Be4CuCd (F-43m) | LDA (remark: doubtful) | density of states within about 0.4 eV of the Fermi level: 0.150 states/eV per atom
tetragonal MnFeNi (I4mm) | LDA (remark: doubtful) | density of states within about 0.4 eV of the Fermi level: 1.394 states/eV per atom | spin polarisation near the Fermi level: -12.77 % | largest spin moment on one atom: 1.321 μB
tetragonal LaGdGe$_{2}$Sn$_{2}$ (I$\bar{4}$m2), superlattice with 1/1 periodicity | LDA+U (remark: doubtful) | density of states within about 0.4 eV of the Fermi level: 0.463 states/eV per atom | spin polarisation near the Fermi level: -1.43 %
orthorhombic YNiIr (Imma), superlattice with 1/1 periodicity | revPBE | density of states within about 0.4 eV of the Fermi level: 0.816 states/eV per atom
rhombohedral palladium(II) bromide (R$\bar{3}$m) | LDA (remark: doubtful) | density of states within about 0.4 eV of the Fermi level: 1.216 states/eV per atom
monoclinic PbGePAs (Cm) | PBE | density of states within about 0.4 eV of the Fermi level: 0.355 states/eV per atom
trigonal ordered Hf$_{0.5}$Ti$_{0.5}$TaNbC$_{3}$ (P3m1), superlattice with 2/2 periodicity | revPBE | density of states within about 0.4 eV of the Fermi level: 0.300 states/eV per atom
trigonal ordered NiCuAl$_{0.5}$In$_{0.5}$ (P3m1), superlattice with 2/2 periodicity | PBEsol | density of states within about 0.4 eV of the Fermi level: 0.605 states/eV per atom
tetragonal Mg$_{2}$CdAs$_{2}$ (P$\bar{4}$m2) | PBE+D3 | density of states within about 0.4 eV of the Fermi level: 0.166 states/eV per atom
trigonal ordered Hf$_{0.5}$Zr$_{0.5}$WC (P3m1), superlattice with 1/1 periodicity | PBE | density of states within about 0.4 eV of the Fermi level: 0.499 states/eV per atom
Nb2PSbS2 (Cm) | PBE (remark: doubtful: the average over energy may be far from the value at the Fermi level itself, and can even change the other way) | density of states within about 0.4 eV of the Fermi level: 0.409 states/eV per atom
hexagonal ordered NiSb$_{0.5}$As$_{0.5}$ (P$\bar{6}$m2) | PBE | density of states within about 0.4 eV of the Fermi level: 0.535 states/eV per atom
AgAuCuIn (Pmm2), 2 + 2 superlattice | LDA | density of states within about 0.4 eV of the Fermi level: 0.287 states/eV per atom
orthorhombic TaInSeS (Pmc2$_{1}$), superlattice with 2/2 periodicity | AM05 | density of states within about 0.4 eV of the Fermi level: 0.374 states/eV per atom
trigonal MoVTeSSe$_{2}$ (P3m1), superlattice with 1/1 periodicity | rev-vdW-DF2 | density of states within about 0.4 eV of the Fermi level: 0.350 states/eV per atom | spin polarisation near the Fermi level: -19.84 % | largest spin moment on one atom: 0.758 μB
Heusler Co$_{2}$MnSb (Fm$\bar{3}$m) | PBE | density of states within about 0.4 eV of the Fermi level: 0.443 states/eV per atom | spin polarisation near the Fermi level: 8.83 % | largest spin moment on one atom: 3.474 μB
PdRuNi2Ge2Si2 (Pm), 2 + 2 superlattice | PBE | density of states within about 0.4 eV of the Fermi level: 0.298 states/eV per atom
hexagonal NbAl$_{5}$ (P6$_{3}$22) | PBEsol (remark: doubtful) | density of states within about 0.4 eV of the Fermi level: 0.497 states/eV per atom
rhombohedral PdRh (R$\bar{3}$m), superlattice with 2/2 periodicity | PBEsol | density of states within about 0.4 eV of the Fermi level: 1.544 states/eV per atom | Drude plasma energy (mean over directions): 6.835 eV | Drude plasma energy (in the basal plane): 7.132 eV | Drude plasma energy (along c): 6.200 eV | resistivity times mean free path, ρλ (mean over directions): 4.452 10⁻¹⁶ Ω m² | resistivity times mean free path, ρλ (in the basal plane): 4.165 10⁻¹⁶ Ω m²
rhombohedral BiRuO$_{3}$ (R3c) | revTPSS (remark: doubtful) | density of states within about 0.4 eV of the Fermi level: 0.557 states/eV per atom
Pd3CoSe2Te2 (P3m1) | AM05 | density of states within about 0.4 eV of the Fermi level: 0.664 states/eV per atom
Sc2V2AlGaAs2 (P21), 2 + 2 superlattice | PBEsol | density of states within about 0.4 eV of the Fermi level: 0.652 states/eV per atom
orthorhombic ordered Mo$_{0.5}$W$_{0.5}$GeSi (Cmmm), superlattice with 1/1 periodicity | PBE | density of states within about 0.4 eV of the Fermi level: 0.210 states/eV per atom
Ni2GeSi (Pmn21) | PBEsol | density of states within about 0.4 eV of the Fermi level: 0.316 states/eV per atom
TaNbN2 (Pmm2) | LAK | density of states within about 0.4 eV of the Fermi level: 0.048 states/eV per atom
NiPdGeSi (Pm), 1 + 1 superlattice | LDA | density of states within about 0.4 eV of the Fermi level: 0.323 states/eV per atom
monoclinic MnSTe (P2/m) | rev-vdW-DF2 | density of states within about 0.4 eV of the Fermi level: 0.540 states/eV per atom | spin polarisation near the Fermi level: -24.17 % | largest spin moment on one atom: 2.794 μB
NiPtFe2 (P4/mmm), 1 + 1 superlattice | LDA (VWN) | density of states within about 0.4 eV of the Fermi level: 0.905 states/eV per atom | spin polarisation near the Fermi level: -47.17 % | largest spin moment on one atom: 2.733 μB
hexagonal YNbN$_{2}$Se (P$\bar{6}$m2) | r2SCAN (remark: doubtful) | density of states within about 0.4 eV of the Fermi level: 0.086 states/eV per atom
hexagonal TiMoSe$_{4}$ (P$\bar{6}$m2) | r2SCAN+rVV10 | density of states within about 0.4 eV of the Fermi level: 0.225 states/eV per atom
tetragonal Pt$_{2}$NiPdSi$_{2}$ (P$\bar{4}$m2), superlattice with 2/2 periodicity | PBEsol | density of states within about 0.4 eV of the Fermi level: 0.424 states/eV per atom
orthorhombic PdNiSi$_{2}$ (Pmn2$_{1}$) | SCAN | density of states within about 0.4 eV of the Fermi level: 0.274 states/eV per atom